Computed values

Crystal & Space group & System & Functional & Remark & Result \\
\hline
α-quartz silica & - & complex formed by carbon replacing silicon and fluorine replacing oxygen, charge 0, spin 1/2, about C1 symmetry, nucleus: O with 1 C at 1.36 Å and 1 Si at 1.64 Å, 1.36 Å from the atom with the most spin & r²SCAN on HSE06 geometries & - & quadrupolar coupling constant χ of oxygen-17 -9.15 MHz; Voronoi spin population of the atom 0.088 electrons \\
CF$_{3}$COOH/H(1 ML, fcc)/Ru(0001) & - & 0.99 intact molecules per nm² & r²SCAN+rVV10 & not checked against measurements; at best metastable, as a reacted form is lower in r2SCAN+rVV10 & binding energy to the surface (negative if bound) -0.41 eV \\
amorphous InGaZnO4 of low density (5.24 g/cm³) & - & In atom (bonded to 6 O; 3.59 Å from the defect) at an O vacancy (charge 0; the missing O was bonded to 2 In and 1 Ga; nearest metals In at 1.7 Å, In at 1.8 Å, Ga at 2.2 Å, Ga at 2.9 Å and In at 3.4 Å) & HSE06 on r²SCAN geometries & such values missed their lab check, which had only other elements; a learned potential made the glass; the sign means little, as η is near 1 & ¹¹⁵In C_Q 244 MHz \\
short-circuited Pd(111)/wurtzite ZnO(0001)/Pd(111) capacitor & - & 8 cation layers thick, fcc Pd strained to match the film, abrupt interfaces, single domain & LDA on r²SCAN+rVV10 geometries & the same calculation in r2SCAN+rVV10 missed its lab check; sensitive to spin; a band edge is near the Fermi level in r2SCAN+rVV10, so carriers may spill into the film; includes any change in the interface's bonding & change in electron Schottky barrier height on polarization reversal (P away from minus toward the electrode) -0.16 eV \\
Si(100)-2×1 surface saturated with H–Si–Si–OH dimers, all oriented the same way within a row & - & O atom (in a molecule with no bond to the surface; bonded to H and C; accepting an H bond from O, donating an H bond to O) of intact adsorbed iPrOH, areal coverage of 0.85 per square nanometer & r²SCAN ΔSCF on r²SCAN+rVV10 geometries & - & O 1s XPS binding energy referred to the vacuum level of the surface before adsorption and calibrated to a single measured peak 536.99 eV \\
HfO2 & P42/nmc & Ca on Hf's site & HSE & the host's gap may be too narrow & (0/2−) defect level above the top of the valence band 1.38 eV; (0/2−) defect level below the bottom of the conduction band 4.93 eV \\
IrAl & Pm-3m & Cl migration by the interstitial mechanism, at the highest saddle for diffusion in three dimensions, Cl next to 4 Al and 2 Ir & r²SCAN & the real crystal is probably full of vacancies, unlike this ideal one; rough, from a coarse k-mesh & relaxation volume 27.5 Å³ \\
a-Si$_{2}$N$_{2}$O (NH$_{2}$: 1.7 nm⁻², OH: 3.4 nm⁻², NH: 3.4 nm⁻²) & - & reaction N-H* + SiMe3(NMe2) → N-SiMe3* + HNMe2 (SiMe3(NMe2) = (dimethylamino)trimethylsilane), lateral cell area: 1.18 nm² & HSE06-D3(BJ)//r²SCAN+rVV10 & r2SCAN+rVV10 missed its lab check on barriers; its edge-sharing tetrahedra may be unusually reactive; one patch of a glass that a learned potential made; the slab has a lower form & activation energy from the adsorbed state 1.19 eV; ΔE$_{TS}$ (vs. separated reactants) 0.34 eV \\
indium zinc oxide (amorphous, 1 In per 5 Zn) & - & O atom (bonded to 2 In and 2 Zn; 1.79 Å from the defect) at interstitial H (charge +1; as a hydroxyl; nearest metals Zn at 2.4 Å, In at 2.8 Å, Zn at 2.8 Å, Zn at 2.8 Å and In at 2.9 Å) & LAK on r²SCAN geometries & such values missed their lab check; a learned potential made the glass; includes a lasting rearrangement of the glass & ¹⁷O NMR quadrupolar coupling parameter C_Q 2.80 MHz \\
InP (indium phosphide) & P6$_{3}$mc & four-layer ABC-stacked (cubic) inclusion on (0001), both boundaries taken together, periodic images 55 Å apart & HSE06 on r²SCAN geometries & not checked against measurements; a shift away from the gap comes only from the repetition & theoretical decrease in band gap 0.027 eV; VBM shift relative to the perfect crystal -0.005 eV; E$_{CBM}$ − E$_{CBM}$(perfect crystal) -0.032 eV \\
SiH$_{4}$-based thermal ALD of iridium on Ir(111) from the acetylacetonate precursor Ir(C$_{2}$H$_{4}$)$_{2}$(acac) & - & doses: 10 Pa for 2 s then 100 Pa for 10 s, with 5 s purges, acac: acetylacetonate & a mean-field microkinetic model on optB88-vdW//rev-vdW-DF2 (worse than guessing on published processes) & this model missed its lab check; the model has no sink for the precursor's carbon, so any that stays limits growth; no growth of Ir, with solid Si favoured; that may be false, as this functional puts deposition too far uphill & net Ir loading per cycle at T = 200 °C 0.00 atoms/nm² \\
amorphous hydrogenated silicon carbonitride (a-SiCN:H) containing 39 at.% hydrogen (Si$_{36}$N$_{22}$C$_{28}$H$_{54}$ model) & - & one Ne atom, at the minimum-energy site of one simulation cell, centre 2.41 Å from the closest atom of the guest-free glass, closest contact Ne···H = 2.54 Å & r²SCAN+rVV10 & not checked against measurements; the glass is a bond-switching model & dissolution energy (referenced to the free gas, negative if favorable) -0.12 eV; ZPE correction to the solution energy 0.01 eV \\
GeI$_{3}$ + I channel of gas-phase GeI$_{4}$ dissociation & - & - & PBE0-D3(BJ)//ωB97X-D3(BJ) & not checked against measurements & bond dissociation energy D_0 2.28 eV \\
clean (001) surface of C54-type TiSi$_{2}$ & - & reaction MoO2Cl2 → MoOCl* + O* + Cl* (in which further bonds part too), surface cell area 1.57 nm², p = 10 Pa & transition-state theory on optB88-vdW//r²SCAN+rVV10 & r2SCAN+rVV10 missed its lab check on sticking probabilities; a lower path may exist; other bonds change too; the slab has a lower form; with estimated vibrations & log10 of the net rate per site in s⁻¹ at 150 °C, for this reaction in the absence of competing ones 4.3; log10 of the net rate per site in s⁻¹ at 250 °C, for this reaction in the absence of competing ones 4.2; log10 of the net rate per site in s⁻¹ at 350 °C, for this reaction in the absence of competing ones 4.1; log10 of the net rate per site in s⁻¹ at 450 °C, for this reaction in the absence of competing ones 4.0 \\
beta-silicon nitride & P6$_{3}$/m & iridium replacing silicon, total magnetization (μB): 1 for q = -4, 0 for q = -5 & HSE & an unsure charge correction; such energies were too low in their lab check & vertical excitation energy from the defect level to the CBM, initial charge state -5 1.05 eV; vertical emission energy for recombination of a valence band hole with the defect in charge state -5 4.72 eV \\
(NH$_{2}$ + H)/AlN(10$\bar{1}$0) at a coverage of one NH$_{2}$ on each surface Al and one H on each surface N & - & reaction N-AlMe(OiPr)* + N → N-Al(OiPr)(CH2)* + NH (hydrogen abstraction by a radical; following N-H* + AlMe2(OiPr) → N-AlMe(OiPr)* + CH4; the grafted Al is bonded to one N and one NH2 of the surface), periodic cell with a 0.93 nm² cross section & r²SCAN+rVV10 & not checked against measurements & energy barrier relative to the adsorbed reactants 0.76 eV; transition state energy E$_{TS}$ referenced to the non-interacting reactants 0.57 eV; reverse activation energy relative to the adsorbed products 0.10 eV; effective barrier with desorption included (largest climb from any state to a later one along the reaction path) 0.87 eV \\
4L-WSe$_{2}$ in the AbA-BcB-CbC-BcB configuration & - & sites labeled bottom to top, uppercase for anions and lowercase for cations & rev-vdW-DF2 with spin-orbit coupling & not checked against measurements & proportion of the conduction-band-edge state localised in layer 1 from the bottom 30 %; proportion of the conduction-band-edge state localised in layer 2 from the bottom 42 %; proportion of the conduction-band-edge state localised in layer 3 from the bottom 18 %; proportion of the conduction-band-edge state localised in layer 4 from the bottom 10 % \\
zero-bias MIM junction of FE Hf$_{0.5}$Zr$_{0.5}$O$_{2}$(001) (Pca2_1) with W(110) on both sides & - & 8 cation planes thick, ordered alloy, bcc W strained to fit the film, abrupt single-domain model, polarization counted from cubic fluorite, with 1/2 O added and 1/2 H added for each outermost cation at its top interface, polarized toward the top interface, planes counted from the interface that the polarization points away from & r²SCAN+rVV10 & not checked against measurements & out-of-plane polar offset Δz(cation–anion) at cation plane 2 0.28 Å; out-of-plane polar offset Δz(cation–anion) at cation plane 3 0.29 Å; out-of-plane polar offset Δz(cation–anion) at cation plane 4 0.29 Å; out-of-plane polar offset Δz(cation–anion) at cation plane 5 0.30 Å; out-of-plane polar offset Δz(cation–anion) at cation plane 6 0.29 Å; out-of-plane polar offset Δz(cation–anion) at cation plane 7 0.30 Å \\
sapphire (alumina) & - & iridium interstitial defect, spin state with total moment 1 μB for defect charge 0 and 0 μB for defect charge -1, metastable form of the defect at charge 0 & DD-r²SCAN & one charge is never the lowest (negative U); such barriers missed their lab check, and real ones can be far lower & classical activation energy for electron capture at charge 0, from the CC diagram 1.84 eV; Marcus-theory energy barrier to electron capture, initial charge 0 0.55 eV \\
gallium zinc oxide (amorphous, 1 Ga per 5 Zn) & - & Zn atom (with a share of the trapped electrons; neighbours O at 2.02, 2.03 and 2.10 Å; nearest metal Ga at 2.52 Å; 1.68 Å from the defect) at an O vacancy (charge 0; the missing O was bonded to 1 Ga and 2 Zn; nearest metals Ga at 1.6 Å, Zn at 1.7 Å, Zn at 2.4 Å, Zn at 2.8 Å and Zn at 2.8 Å) & r²SCAN & not checked against measurements; a learned potential made the glass; with the core hole its sign may differ & initial-state Zn 1s core-level binding energy shift relative to the Zn average in the defect-free film 0.22 eV; ΔE$_{B}$(Zn 1s, initial state) with respect to the same site in the defect-free cell 0.77 eV \\
gaseous RhOCl & - & name: chlorooxorhodium & ωB97M-V//ωB97X-D3(BJ) & a ground state's spin is unsure; spin-contaminated & ΔE$_{relax}$ (cation, neutral geometry → cation geometry) -0.10 eV \\
double-layer α-In$_{2}$Se$_{3}$ with an AbBcA lower layer (4-fold side down) and a BaCcB upper layer (4-fold side up) & - & 1 GPa out-of-plane compression, bottom-to-top site notation, anions capitalized & r²SCAN+rVV10 & not checked against measurements; a layer's own planes slip at some shifts, so it may keep its form only by symmetry & VBM energy at 0.38 of the way from Γ to K, with the vacuum level above the slab set to zero -5.225 eV; fraction of the VBM state localized on layer 1 from the bottom 51 %; fraction of the VBM state localized on layer 2 from the bottom 49 %; energy of the conduction band bottom at the zone centre with the top-side vacuum level set to zero -4.261 eV; proportion of the conduction-band-edge state localised in layer 1 from the bottom 48 %; proportion of the conduction-band-edge state localised in layer 2 from the bottom 52 % \\
rhombohedral LaAlO3 & R-3c & vacancy of O, charge +2 & r²SCAN & such values missed their lab check & mean initial-state O 1s binding energy shift of 4 atoms at 2.5 Å from the defect centre, relative to the pristine crystal 0.52 eV; mean initial-state O 1s binding energy shift of 4 atoms at 2.6 Å from the defect centre, relative to the pristine crystal 0.46 eV; mean initial-state O 1s binding energy shift of 2 atoms at 3.6 Å from the defect centre, relative to the pristine crystal 0.14 eV; mean initial-state O 1s binding energy shift of 2 atoms at 3.8 Å from the defect centre, relative to the pristine crystal 0.53 eV \\
D022 Al3Ti(112) under a thin melt-quenched TiN layer & - & layer of 44 atoms per nm², mean of 2 samples, 110 Å² surface cell & r²SCAN & not checked against measurements; a learned potential made the layer; so thin a layer can crystallize, which makes the result depend on the cell & k∥-conserving fraction of electron reflection 0.43; fraction of electrons undergoing interband reflection 0.35 \\
aqueous SiF$_{3}$-OPO(OH)$_{2}$ + HF$_{2}$⁻ reaction (Si–O cleavage, cluster model of phosphosilicate glass) & - & with 3 extra explicit water molecules and 1 M etchant, via an associative route & ωB97M-V/SMD//B3LYP-D4 & this method missed its lab check & Δ‡G at 25 °C (greatest increase from the reactants or any preceding local minimum) 30.7 kJ/mol; log10 of the Eyring rate constant per bond (s⁻¹) at 25 °C and 1 M etchant 7.4 \\
solid Zr(BH4)4 & - & molecular crystal, space group P-43m, 1 formula unit per primitive cell & rev-vdW-DF2 & this method missed its lab check on differences between like compounds; probably too high, as the crystal has no thermal expansion or disorder; the crystal has an imaginary mode & sublimation entropy ΔS$_{sub}$ at 298 K and 1 bar 154 J/(mol K) \\
clean Cu(100) & - & ordered monolayer of the amine C18H39N (R-NH2 → RNH2*, R = octadecyl) & BEEF-vdW on rev-vdW-DF2 geometries & this kind of calculation missed its lab check; at one density or more, not every molecule is bonded to the surface & optimal packing density among 3.94, 4.51 and 5.26 (lowest energy per molecule) 4.51 molecules/nm² \\
elementary step CC(O)O* + * → CO$_{2}$* + C* on Mo(321) & - & - & RPBE//rev-vdW-DF2 & the saddle has no imaginary mode on a rigid slab; the barrier may be too low, as DFT didn't follow the whole path & E$_{a}$ from the adsorbed reactant 0.91 eV \\
reaction 12 Al3Ti(s) + [Al(N(CH3)2)3]2(g) → 6 AlN(s) + 12 TiC(s) + 32 Al(s) + 18 H2(g) & - & - & r²SCAN+rVV10//rev-vdW-DF2 & this method missed its lab check, putting depositions too far uphill & ΔE$_{rxn}$ (electronic) -12.94 eV; Δ$_{r}$G at 200 °C, p$_{i}$ = 1 bar for every gas -26.78 eV; Δ$_{r}$G at 300 °C, p$_{i}$ = 1 bar for every gas -28.79 eV; Δ$_{r}$G at 400 °C, p$_{i}$ = 1 bar for every gas -30.83 eV \\
2H-tungsten disulfide & P6$_{3}$/mmc & potassium replacing tungsten & DD-RSH-CAM & not converged with the cell's size; a lower state may be missing & (1−/2−) defect level above the top of the valence band 0.82 eV; (1−/2−) defect level below the bottom of the conduction band 0.80 eV \\
the reaction Mo(NH3)F2* → Mo(NH2)F2* + H* on Mo/N-terminated β-Mo2N(001) & - & - & rev-vdW-DF2 & - & stretched N-H bond length in the TS geometry (bond breaking) 1.33 Å; TS imaginary mode frequency with a frozen slab (absolute value) 1177 cm⁻¹; Q$_{ads}$^TS (Bader, net) -0.54 e; ΔE$_{ZPE}$‡ for the forward reaction -0.16 eV \\
CHNH adsorbed on Si-terminated hexagonal MoSi2(10-11) & - & - & rev-vdW-DF2 & - & net Bader charge of the adsorbate -1.57 e; adsorption-induced work function change at a coverage of one adsorbate per 1.07 nm² -0.44 eV; wavenumber of the stiffest harmonic adsorbate mode 3385 cm⁻¹ \\